DFT results

Calculations on In2Ta3Cl9 [C2/m] with r2SCAN+rVV10 yield an average volume per atom of 24.7 Å³ per atom.

With r2SCAN+rVV10, we obtain for a configurationally random alloy of ZrS2.25Te0.75 [P21/m] an average volume per atom of 23.8 Å³ per atom.

With r2SCAN+rVV10, we obtain for monoclinic Bi(HSeO3)(SeO3) [Cc] an average volume per atom of 14.1 Å³ per atom.

With r²SCAN, we obtain for a configurationally random alloy of Zr2.5Ti2.5Ge3 [P63/mcm] an average volume per atom of 18.0 Å³ per atom.